First-principles data

We ran HISS on a (010) slab of Ag4SiSe4 (Cm) (17.6 Å thick film) and found that its electron affinity is 5.31 eV.

We ran r2SCAN+rVV10 on a 2D form of Bi2Sb4STe8 (Cm) (1 monolayer) and found that its electron affinity is 4.36 eV.

When the (100) surface of HgP2 (Pna21) (9.8 Å film) is calculated with PBEsol, the electron affinity is 3.69 eV.

When a (100) slab of Ruddlesden-Popper Cd2Rb3Cl7 (7.8 Å thick film) is calculated with HISS+SOC, the electron affinity is 2.73 eV.

When a (110) slab of NbLi3O4 (Pmn21) (8.5 Å thick film) is calculated with LDA, the electron affinity is 1.36 eV.

We ran HSEsol on a Ge dopant on an As site in a sheet of AsP (6.25% Ge doping) and found that its electron affinity is 4.69 eV.

When a sheet of CoAlCl6 (C2) (2 layers) is calculated with rVV10, the electron affinity is 5.72 eV.

When a Te dopant on a Se site (site 2 of 5) in a sheet of ordered W0.4Mo0.6Se2 (on 1 of 20 sublattice sites) is calculated with r2SCAN (remark: doubtful), the electron affinity is 3.85 eV.

We ran HSE06 on the (010) surface of ZnTiN2 (Pna21) (9.7 Å film) and found that its electron affinity is 2.14 eV.

We ran r2SCAN+rVV10 on a (10-10) slab of AlFeCu2O4 (P-3m1) (7.3 Å thick film) and found that its electron affinity is 4.86 eV.

We ran PBEsol on a (001) slab of NbNaK2Se4 (I-42m) (10.9 Å thick film) and found that its electron affinity is 3.89 eV.

When a sheet of RhSbS3 (P21/m) (2 layers) is calculated with rVV10, the electron affinity is 5.08 eV.

When a (001) slab of SnIn2O5 (Cmcm) (10.5 Å thick film) is calculated with HSE12, the electron affinity is 4.43 eV.

We ran optPBE-vdW on the (11-20) surface of Cd3ZnSTe3 (R3m) (4.4 Å film) and found that its electron affinity is 3.72 eV.

We ran LDA on a (100) slab of NaO2Cl (C2/c) (8.7 Å thick film) and found that its electron affinity is 2.56 eV.

We ran r2SCAN+D4 on a (11-20) slab of In5N3As2 (R-3m) (3.5 Å thick film) and found that its electron affinity is 4.50 eV.

When a (100) slab of GaIn2P2Sb (I-4m2) (10.5 Å thick film) is calculated with HISS, the electron affinity is 3.97 eV.

We ran SG4 on a 2D form of SiAsS and found that its electron affinity is 3.55 eV.

When a (100) slab of BiAgSF2 (Cmcm) (7.6 Å thick film) is calculated with r2SCAN, the electron affinity is 3.30 eV.

When a (100) slab of SrO2 (Cmcm) (10.3 Å thick film) is calculated with PBEsol, the electron affinity is 1.52 eV.

We ran r2SCAN on a (110) slab of ScNaCs2H6 (Fm-3m) (9.4 Å thick film) and found that its electron affinity is 2.11 eV.

We ran HISS on a (100) slab of HgZrS2 (C2/c) (6.2 Å thick film) and found that its electron affinity is 4.34 eV.

We ran EV93 on a (010) slab of ordered Cd0.75Zn0.25S0.75Te0.25 (Cm) (4.1 Å thick film) and found that its electron affinity is 2.99 eV.

We ran PBEsol on a (010) slab of SrHOI (Pnma) (10.5 Å thick film) and found that its electron affinity is 1.76 eV.

We ran r2SCAN+rVV10 on a (100) slab of CdPb3S4 (Imm2) (8.1 Å thick film) and found that its electron affinity is 3.23 eV.

When the (010) surface of SnO (P212121) (8.2 Å film) is calculated with HSE06, the electron affinity is 3.28 eV. Measurements on SnO (P4/nmm) find an electron affinity of 3.8 eV (printed film about 4 nm thick, UPS).

We ran TASK on a 2D form of AsSe2 (C2) (2-layer) (remark: doubtful) and found that its electron affinity is 3.11 eV.

We ran TASK on a (100) slab of SnAg2STe2 (Cmc21) (6.6 Å thick film) and found that its electron affinity is 3.87 eV.

When a (100) slab of AlIn2As3 (C2) (12.6 Å thick film) is calculated with PBEsol, the electron affinity is 4.15 eV.

When a 2D form of Te2Se (R3m) (1 monolayer) is calculated with vdW-DF-C09 (remark: doubtful), the electron affinity is 5.07 eV.

We ran PBEsol+D3 on a (11-20) slab of CdBaOS (P63mc) (8.3 Å thick film) and found that its electron affinity is 2.03 eV.

We ran r2SCAN on a (110) slab of TcSrO3 (C2/m) (10.4 Å thick film) and found that its electron affinity is 3.02 eV.